{"formula": "substrate-free HfO2 film 6 cation layers thick, cut parallel to the (001) plane of the monoclinic P21/c crystal", "case": "2×1, bare, 1 Zr for Hf per cell (53 Å²), dopants in the topmost cation layer", "xc": "LDA on r2SCAN+rVV10 geometries", "remark": "not checked against measurements", "solution energy (taking up monoclinic ZrO2 and giving off monoclinic HfO2) [eV per Zr]": -0.165, "change on doping in the vacuum-level step (face near the dopants minus far face) [eV]": -0.07}
{"formula": "substrate-free TiO2 film (tetragonal rutile, P42/mnm) with (110) orientation and 6 layers of cations", "case": "2×1, bare, 1 Zr for Ti per cell (38 Å²), dopants in the topmost cation layer", "xc": "r2SCAN on r2SCAN+rVV10 geometries", "remark": "not checked against measurements", "solution energy (taking up monoclinic ZrO2 and giving off rutile TiO2) [eV per Zr]": 0.762, "change on doping in the vacuum-level step (face near the dopants minus far face) [eV]": -0.33}